DFT results

Calculations on Sb incorporated on the Ga sublattice (Sb_Ga) in GaV₂C MAX phase (on 1 of 8 sublattice sites) with DFT-PBEsol yield a N(E) within ~0.4 eV of EF of 0.600 states/eV per atom.
Calculations on tetragonal Cu₆PdRh in P4/mmm with SG4 yield a N(E) within ~0.4 eV of EF of 0.706 states/eV per atom.
With r2SCAN+rVV10, we obtain for trigonal Mo₂WZrS₈ in P3m1 a N(E) within ~0.4 eV of EF of 0.137 states/eV per atom.
With MS-B86bl, we obtain for Fe2Al3Si in Fd-3m a N(E) within ~0.4 eV of EF of 0.533 states/eV per atom.
Calculations on CsCl-type RuSi with BEEF-vdW yield a N(E) within ~0.4 eV of EF of 0.154 states/eV per atom.
With mTASK, we obtain for a neutral Mg antisite on the Y site (Mg_Y) (12-fold site) in tetragonal Sn₂YMg in I4̄2m (cell size N_atoms = 32) a N(E) within ~0.4 eV of EF of 0.212 states/eV per atom.
With optB88-vdW, we obtain for delta-Sb₂Te a N(E) within ~0.4 eV of EF of 0.162 states/eV per atom.
Calculations on Lu incorporated on the La sublattice (Lu_La) (site 2 of 2) in monoclinic Pt₂La₃Ge₄ in C2/m (x_Lu = 16.7%) with DFT-r2SCAN yield a N(E) within ~0.4 eV of EF of 0.456 states/eV per atom.
Calculations on cubic Co₄LaCa in F4̄3m with DFT-PBEsol yield a N(E) within ~0.4 eV of EF of 1.366 states/eV per atom, a degree of spin polarisation around EF of -50.58 % and a max. atomic spin moment ms of 0.865 μ_B.
Calculations on a neutral Pt vacancy in Ba4PtPdBr2 in P2/m (32-atom cell) with DFT-PBEsol yield a N(E) within ~0.4 eV of EF of 0.558 states/eV per atom.
Calculations on W incorporated on the Ta sublattice (W_Ta) in monoclinic TaSc₂MgN₄ in P2/m (on 1 of 4 sublattice sites) with DFT-r2SCAN yield a N(E) within ~0.4 eV of EF of 0.167 states/eV per atom.
Calculations on trigonal Sn₃TaSe₈ in P3̄m1 with HSE06+D3(BJ) yield a N(E) within ~0.4 eV of EF of 0.164 states/eV per atom.
Calculations on a neutral Zr vacancy in Zr2TiGe2 in P4/mbm (30-atom cell) with DFT-PBEsol yield a N(E) within ~0.4 eV of EF of 0.846 states/eV per atom.
With DFT-PBEsol, we obtain for cubic Cu₃AsS₄ in P4̄3m a N(E) within ~0.4 eV of EF of 0.394 states/eV per atom.
Calculations on hexagonal Ti₂GeN in P6₃/mmc with HSE12s yield a N(E) within ~0.4 eV of EF of 0.439 states/eV per atom.
Calculations on As incorporated on the Au sublattice (As_Au) in delta-SnAu in P6₃/mmc (on 1 of 16 sublattice sites) with DFT-HSE06 yield a N(E) within ~0.4 eV of EF of 0.329 states/eV per atom.
With rev-vdW-DF2, we obtain for 1T-TaS₂ a N(E) within ~0.4 eV of EF of 0.471 states/eV per atom.
Calculations on monoclinic Al₄Mo in Cm with DFT (LDA) yield a N(E) within ~0.4 eV of EF of 0.364 states/eV per atom.
Calculations on Mo incorporated on the Ti sublattice (Mo_Ti) (site 2 of 3) in rhombohedral TaTiC₂ in R3̄m (x_Mo = 25%) with DFT-r2SCAN yield a N(E) within ~0.4 eV of EF of 0.312 states/eV per atom.
With DFT-PBEsol, we obtain for Mo incorporated on the Ti sublattice (Mo_Ti) in tetragonal Al₃RhRu₃Ti in P4mm (on 1 of 4 sublattice sites) a N(E) within ~0.4 eV of EF of 0.580 states/eV per atom.
Calculations on cubic Co₅Nb in F4̄3m with HISS (remark: doubtful: the cells may be in different spin or electronic states, so their differences needn't come from the stated change) yield a N(E) within ~0.4 eV of EF of 0.406 states/eV per atom, a degree of spin polarisation around EF of -13.74 % and a max. atomic spin moment ms of 2.017 μ_B.
Calculations on Ag3SiTe4 in Pmn21 with SG4 yield a N(E) within ~0.4 eV of EF of 0.529 states/eV per atom.
Calculations on Ru incorporated on the Fe sublattice (Ru_Fe) in tetragonal IrFeTi₂ in P4/mmm (on 1 of 8 sublattice sites) with DFT-PBEsol yield a N(E) within ~0.4 eV of EF of 0.780 states/eV per atom, a degree of spin polarisation around EF of 30.05 %, a net spin magnetisation per cell of 4.583 μ_B and a max. atomic spin moment ms of 0.986 μ_B.
With rev-vdW-DF2, we obtain for P incorporated on the Se sublattice (P_Se) in tetragonal La₅CSe₄ in I4 (on 1 of 12 sublattice sites) a N(E) within ~0.4 eV of EF of 0.406 states/eV per atom.
With MVS, we obtain for tetragonal Ni₇HfAs₂ in I4/mmm a N(E) within ~0.4 eV of EF of 0.469 states/eV per atom.
Calculations on Ag incorporated on the Ti sublattice (Ag_Ti) in monoclinic Nb₂TiC₂ in C2/c (on 1 of 6 sublattice sites) with HISS yield a N(E) within ~0.4 eV of EF of 0.330 states/eV per atom.
With DFT (LDA), we obtain for tetragonal InNi₂Pu₂ in P4/mbm (remark: not the ground state) a N(E) within ~0.4 eV of EF of 2.799 states/eV per atom, a degree of spin polarisation around EF of 77.77 % and a max. atomic spin moment ms of 4.598 μ_B.
With HISS, we obtain for As incorporated on the Si sublattice (As_Si) in cubic Ta₄SiSe₈ in F4̄3m (on 1 of 4 sublattice sites) a N(E) within ~0.4 eV of EF of 0.419 states/eV per atom.
Calculations on Mo incorporated on the Fe sublattice (Mo_Fe) (next to 8 Fe) in cubic Fe₉Mn₇ in Pm3̄m (on 1 of 18 sublattice sites) with MS-B86bl yield a N(E) within ~0.4 eV of EF of 0.903 states/eV per atom, a degree of spin polarisation around EF of 74.09 %, a net spin magnetisation per cell of 49.04 μ_B and a max. atomic spin moment ms of 2.587 μ_B.
With SOGGA, we obtain for Mo incorporated on the Co sublattice (Mo_Co) in Heusler GaMnCo₂ in Fm3̄m (on 1 of 16 sublattice sites) (remark: doubtful) a N(E) within ~0.4 eV of EF of 0.814 states/eV per atom, a degree of spin polarisation around EF of 40.70 %, a net spin magnetisation per cell of 30.33 μ_B and a max. atomic spin moment ms of 2.729 μ_B.
Calculations on Ge incorporated on the Si sublattice (Ge_Si) (4-fold site) in orthorhombic InPt₄La₂Si₃ in C222 (on 1 of 9 sublattice sites) with HISS yield a N(E) within ~0.4 eV of EF of 0.368 states/eV per atom.
Calculations on a neutral Ta-site vacancy (V_Ta) (next to 2 Ti) in tetragonal Pt₂Ta₅Ti in P4̄m2 (cell size N_atoms = 32) with DFT-r2SCAN yield a N(E) within ~0.4 eV of EF of 0.718 states/eV per atom.